DFT results

Within r2SCAN+rVV10, monoclinic La4IrTeSe2 (#10) is found to have a nearest neighbours (La–Ir) of 2.86 Å, a nearest neighbours (La–Se) of 2.99 Å and a nearest neighbours (La–Te) of 3.15 Å. Within r2SCAN, hexagonal Ba2CaAg6 (#191) is found to have a bulk modulus of 39 GPa.